## isolated Re atom on free-standing monolayer octahedral (1T) PtSe2 with one Pt site vacant, saddle-point geometry for through-sheet diffusion
r2SCAN+rVV10 results
remark: the top is a crossing of two electronic states
signed height from the midplane of the layer, positive above: 2.27 Å
Bader charge on the Re atom: 0.66 e
Hirshfeld magnetic moment of Re: 1.10 μ_B
total spin moment of the cell: 1 μ_B
r_min(Re–Se): 2.28 Å
r_min(Re–Pt): 2.70 Å

## single Nb atom on freestanding GaSe monolayer with one Se vacancy in the top Se layer, saddle-point geometry for through-sheet diffusion
r2SCAN+rVV10 results
signed height from the midplane of the layer, positive above: -3.93 Å
Bader charge on the Nb atom: 0.85 e
r_min(Nb–Se): 2.58 Å
r_min(Nb–Ga): 2.79 Å
sheet deformation energy: 0.87 eV